Ti2Nb3C [P-1] by r2SCAN → D_calc 6.85 g/cc, decomposition energy (negative if stable) 31 meV/atom, cohesive energy 6.39 eV per atom, density of states at the Fermi level 0.93 per eV per atom
Mn2KP2 [I4/mmm, #139] by r2SCAN → ΔE_f -0.7 eV per atom
SnFeSe3 [C222, #21] by HSE06+D3 → ΔE_f -0.5 eV per atom
ZnIrRh2MgY [Cmc21, #36] by r2SCAN → incompressibility 151 GPa
RbK2LiGe3Si [P212121] by r2SCAN → ΔE_f -0.3 eV per atom
PtNiS2 [Pmna, #53] by r²SCAN+rVV10 → V/N 17 Å^3/atom
GaCuPt2 [I4/mmm, #139] by r²SCAN, harmonic → r2SCAN-calculated lowest optical vibrational frequency at Γ (minus sign for imaginary modes) 87 cm⁻¹, r2SCAN wavenumber of the highest optical mode at Γ excluding the non-analytical term 210 cm⁻¹, lowest cell-doubling phonon frequency (r2SCAN, negative if imaginary) -4 cm⁻¹, upper limit of the r2SCAN phonon spectrum 223 cm⁻¹
Pd6Ni2Te [C2/m, #12] by PBEsol → V/N 15 Å^3/atom
MoPO4 [Pnma, #62] by r2SCAN → ΔE_f -2.1 eV per atom
MoNiO3 [P-1, #2] by r²SCAN+U → ΔE_f -1.6 eV per atom
Sr2ZrSe4 [P21/c] by r²SCAN+rVV10 → ΔE_f -2.0 eV per atom
Y2SrTe4 [Pnma, #62] by HSE06 → computed min. direct gap 1.45 eV, computed energy gap including spin-orbit interaction 1.24 eV